First-principles data

compound & system & theory & remark & Gibbs energy of the first intermediate relative to the separated reactants (adduct, 25 °C) [kJ/mol] & Gibbs energy of the second transition state relative to the separated reactants (Si-O forms, 25 °C) [kJ/mol] & Gibbs energy of the second intermediate relative to the separated reactants (adduct, 25 °C) [kJ/mol] & Gibbs energy of the third transition state relative to the separated reactants (Si-Si breaks, 25 °C) [kJ/mol] & Gibbs energy of the third intermediate relative to the separated reactants (with the bond broken and a new group on the center, 25 °C) [kJ/mol] & Gibbs energy of the fourth transition state relative to the separated reactants (H transfer, 25 °C) [kJ/mol] \\
\hline
the aqueous cleavage of the Si-Si bond of Si(SiH3)2F-SiH3 (a cluster model of silicon) by NH2O⁻ & 3 further explicit waters, etchant at 1 mol/L, associative path & PBE0-D3(BJ)/SMD//B3LYP-D4 & this method missed its lab check & -10.0 & 13.6 & 4.0 & 36.8 & 3.1 & 7.6 \\